DFT results

Li2PtO3 (C2/m), (010) surface plane, 4.5 Å thick layer by GGA-PBEsol => surface energy σ 2.70 J m-2
Zn3V2O8 (Cmce) by HSE (remark: doubtful: it includes the strain energy of another functional's geometry) => formation energy -2.04 eV atom⁻¹
HfNb2IrO8 (Cmmm), neutral O interstitial, 24-atom cell, from the pure elements by optB88-vdW (remark: doubtful: it includes the strain energy of another functional's geometry) => defect formation energy -0.50 eV
La2RhPtZn4 (Amm2), neutral lanthanum vacancy (V_La) (17-fold site), 32-site supercell by r²SCAN => N(E) within ~0.4 eV of EF 0.476 states/eV per atom
LaCoIrGe2 (I-4m2), (100) surface plane, 4.1 Å thick layer by GAM => WF 3.76 eV
Ti6Pt7Al16 (Fm-3m) by DFT-LDA => N(E) within ~0.4 eV of EF 0.343 states/eV per atom
CaZn11 (I41/amd) by GGA-PBEsol => N(E) within ~0.4 eV of EF 0.194 states/eV per atom
Cs5CuBi2 (R-3m), neutral Bi vacancy, 32-atom cell, from the pure elements by r²SCAN => defect formation energy 3.45 eV
Ti2W4CN5 (P3m1), neutral nitrogen vacancy (V_N) (site 1 of 5), 48-site supercell by r²SCAN => N(E) within ~0.4 eV of EF 0.364 states/eV per atom
Ca2ScAg4Ge3 (P-4m2) by r²SCAN => lattice constant a 4.179 Å, lattice parameter c 12.10 Å, density 6.088 g cm⁻³, mean nearest-neighbour (NN) spacing 2.735 Å, average distance between Ca and its 12 nearest neighbours 3.288 Å
SrPdP (P63/mmc), (11-20) surface, 4.1 Å film by r²SCAN => mean nearest-neighbour (NN) spacing 2.541 Å, slab thickness between the outermost nuclei 2.139 Å, shortest nearest-neighbor distance 2.240 Å
CoNi2, (001) film, approximately 12 Å thick, {111} in cubic notation, with platinum replacing the outermost nickel by GGA-PBEsol => WF 5.48 eV
Sc3ZrN4 (Cmmm), neutral Sc vacancy (site 2 of 2), 32-atom cell by BEEF-vdW => N(E) within ~0.4 eV of EF 0.088 states/eV per atom
Sn2PtSe6 (C2/m), sheet, 2 monolayers by r²SCAN => E_vac − E_VBM 5.92 eV
V8Ru (I4/mmm), (110) surface, 6.3 Å film by WC (remark: doubtful: it includes the strain energy of another functional's geometry) => surface energy σ 3.20 J m-2
WSeTe (C2/m), sheet, 1 layer by r²SCAN+D3(BJ) => theoretical electronic band gap 0.00 eV